DFT results

crystal & system & theory & remark & ΔE$_{el}$ for the reaction [eV] & thermodynamic driving force as ΔG of reaction at 200 °C, each gas at 1 bar [eV] & thermodynamic driving force as ΔG of reaction at 300 °C, each gas at 1 bar [eV] & thermodynamic driving force as ΔG of reaction at 400 °C, each gas at 1 bar [eV] \\
\hline
reaction MoCp(CO)2(NO)(g) + 11/3 O3(g) → Mo(s) + 7 CO2(g) + 5/2 H2(g) + 1/2 N2(g) & - & optB88-vdW//rev-vdW-DF2 & this method missed its lab check, putting depositions too far uphill & -28.78 & -32.16 & -32.80 & -33.45 \\
the reaction Ru(cod)(CO)3(g) + 2 CH3OH(g) → Ru(s) + 4 C2H4(g) + 2 HCHO(g) + 3 CO(g) & cod: 1,5-cyclooctadiene & rev-vdW-DF2 & this method missed its lab check, putting depositions too far uphill & 6.12 & 0.86 & -0.10 & -1.05 \\